Compound, Space group, Case, Functional, Remark, Result, measured
orthorhombic MoWNb₂Se₈, Imm2, (010)-plane biaxial strain: -4.5%, PBE+D3(BJ), doubtful, mean density of states in a window of roughly ±0.4 eV centred on E_F 0.467 states/eV per atom, -
hexagonal NiIr₁₁, P6̄m2, -, DFT-r2SCAN, -, mean density of states in a window of roughly ±0.4 eV centred on E_F 1.202 states/eV per atom, -
tetragonal Sn₂Ni₉Sb, I4/mmm, "ε = +3% along [100], all other strain components zero", DFT (LDA), "doubtful: the average over energy may be far from the value at the Fermi level itself, and can even change the other way", mean density of states in a window of roughly ±0.4 eV centred on E_F 0.942 states/eV per atom, -
tetragonal CoMnHf₂, I4mm, -, DFT-r2SCAN, "doubtful: the average over energy may be far from the value at the Fermi level itself, and can even change the other way", mean density of states in a window of roughly ±0.4 eV centred on E_F 0.512 states/eV per atom, -
tetragonal Al₈Cu₄Y, I4/mmm, -, DFT-r2SCAN, -, mean density of states in a window of roughly ±0.4 eV centred on E_F 0.242 states/eV per atom, -
hexagonal SbB₂As₃, P6̄m2, (0001)-plane biaxial strain: +2%, r2SCAN+rVV10, -, mean density of states in a window of roughly ±0.4 eV centred on E_F 0.126 states/eV per atom, -
monoclinic Al₅Cu₆, C2/c, (001)-plane biaxial strain: +2%, DFT (LDA), -, mean density of states in a window of roughly ±0.4 eV centred on E_F 0.332 states/eV per atom, -
cubic Cr₄FeCoS₈, F4̄3m, -, DFT-PBE, not the ground state; doubtful, mean density of states in a window of roughly ±0.4 eV centred on E_F 0.549 states/eV per atom; degree of spin polarisation around E_F 10.01 %; highest spin magnetic moment among all atomic sites 2.517 Bohr magnetons, -
trigonal Si₆CGe₅, P3m1, pressurized to 4 GPa, GFN1-xTB (tight binding), -, mean density of states in a window of roughly ±0.4 eV centred on E_F 0.096 states/eV per atom, -
YFe4Al8, I4/mmm, "+1.6% biaxial strain in the (001) plane, other dimensions held", DFT-PBEsol, -, mean density of states in a window of roughly ±0.4 eV centred on E_F 0.574 states/eV per atom; degree of spin polarisation around E_F -30.74 %; highest spin magnetic moment among all atomic sites 1.455 Bohr magnetons; direction-averaged in-plane stress σ_ip (positive for tension) 4.934 GPa, -
monoclinic Nb₃CN₂, C2/m, -, DFT-r2SCAN, -, mean density of states in a window of roughly ±0.4 eV centred on E_F 0.354 states/eV per atom, -
hP12-tungsten diboride, P6₃/mmc, "-2.4% biaxial strain parallel to (101̄0), zero out-of-plane strain", DFT-r2SCAN, -, mean density of states in a window of roughly ±0.4 eV centred on E_F 0.237 states/eV per atom; strain-induced change in total energy 31.07 meV atom⁻¹; direction-averaged in-plane stress σ_ip (positive for tension) -23.64 GPa, -
monoclinic Pd₃Pt₄CoSi₈, Pm, "ε = +3.6% along [100], all other strain components zero", DFT-r2SCAN, -, mean density of states in a window of roughly ±0.4 eV centred on E_F 0.252 states/eV per atom; longitudinal stress in uniaxial tension (+) or compression (−) 8.867 GPa, -
trigonal Nb₄TaZrN₆, P3m1, pressurized to 10 GPa, DFT-PBE, -, mean density of states in a window of roughly ±0.4 eV centred on E_F 0.432 states/eV per atom, -
cubic AlCo₂W, Fm3̄m, magnetic moments reversed on every other (110) plane, DFT-PBEsol, -, mean density of states in a window of roughly ±0.4 eV centred on E_F 0.866 states/eV per atom; highest spin magnetic moment among all atomic sites 0.780 Bohr magnetons; energy difference ΔE relative to the calculation started from ferromagnetic (FM) order 4.98 meV per Co atom, -
monoclinic TiHfC₂, Cm, -, DFT-PBEsol, -, mean density of states in a window of roughly ±0.4 eV centred on E_F 0.154 states/eV per atom, -
tetragonal Mn2Sb, P4/nmm, -, DFT-PBEsol, -, mean density of states in a window of roughly ±0.4 eV centred on E_F 0.882 states/eV per atom; highest spin magnetic moment among all atomic sites 3.276 Bohr magnetons, "ordered moment 2.1 μB (Cu2Sb type, for Mn, Mn1 site, antiparallel to Mn2)"
hexagonal TiTaN₂, P6̄, -, DFT-PBEsol, -, mean density of states in a window of roughly ±0.4 eV centred on E_F 0.358 states/eV per atom, -
LiPdGaF6, P-31c, +1% biaxial strain in the (0001) plane, DFT-PBEsol, -, mean density of states in a window of roughly ±0.4 eV centred on E_F 0.556 states/eV per atom; strain-induced change in total energy 0.519 meV atom⁻¹; direction-averaged in-plane stress σ_ip (positive for tension) 1.055 GPa, -
Ru3PtNi3Ge4, P3m1, "-2.25% biaxial strain in the (0001) plane, other dimensions held", DFT-PBE, -, mean density of states in a window of roughly ±0.4 eV centred on E_F 0.670 states/eV per atom, -
orthorhombic Co₃Ru₅MoNb₃, Pmm2, +2% uniaxial deformation along [001], DFT (LDA), -, mean density of states in a window of roughly ±0.4 eV centred on E_F 1.015 states/eV per atom; strain-induced change in total energy 2.920 meV atom⁻¹; longitudinal stress in uniaxial tension (+) or compression (−) 4.113 GPa, -
rhombohedral indium metal, R3̄m, -, PBE+D3(BJ), -, mean density of states in a window of roughly ±0.4 eV centred on E_F 0.432 states/eV per atom, -
hexagonal MnTaB₄, P6₃mc, magnetic moments reversed on every other (0001) plane, DFT-PBE, -, mean density of states in a window of roughly ±0.4 eV centred on E_F 0.411 states/eV per atom; highest spin magnetic moment among all atomic sites 1.300 Bohr magnetons, -
trigonal NbTiCrN₃, P3̄m1, "P3̄m1 ordering, 33% unlike pairs", TPSS, -, mean density of states in a window of roughly ±0.4 eV centred on E_F 0.384 states/eV per atom; degree of spin polarisation around E_F -7.90 %; highest spin magnetic moment among all atomic sites 2.372 Bohr magnetons, -
trigonal Al₂Cu₉Ru, P3̄m1, -, WC, -, mean density of states in a window of roughly ±0.4 eV centred on E_F 0.480 states/eV per atom, -
TaNbC2, C2/m, C2/m order, TPSS, -, mean density of states in a window of roughly ±0.4 eV centred on E_F 0.337 states/eV per atom, -
monoclinic Ti₆CN₅, C2/m, -, DFT-PBEsol, -, mean density of states in a window of roughly ±0.4 eV centred on E_F 0.388 states/eV per atom, -
trigonal Zr₂HfN₃, P3̄m1, "ε = +2.4% along [112̄0], all other strain components zero", DFT-PBEsol, -, mean density of states in a window of roughly ±0.4 eV centred on E_F 0.326 states/eV per atom; strain-induced change in total energy 9.391 meV atom⁻¹; longitudinal stress in uniaxial tension (+) or compression (−) 10.79 GPa, -
312 MAX phase Ti₃C₂Sn, -, -, DFT-r2SCAN, -, mean density of states in a window of roughly ±0.4 eV centred on E_F 0.324 states/eV per atom, -
Ta3NbS7Se, P3m1, "+3% biaxial strain in the (0001) plane, other dimensions held", DFT (LDA), doubtful, mean density of states in a window of roughly ±0.4 eV centred on E_F 0.687 states/eV per atom, -
VMo3C2, Pc, -1% biaxial strain in the (001) plane, DFT-PBEsol, -, mean density of states in a window of roughly ±0.4 eV centred on E_F 0.566 states/eV per atom; strain-induced change in total energy 4.044 meV atom⁻¹; direction-averaged in-plane stress σ_ip (positive for tension) -5.420 GPa, -
BiGaSe2Te, P3m1, -, DFT (LDA), -, mean density of states in a window of roughly ±0.4 eV centred on E_F 0.243 states/eV per atom, -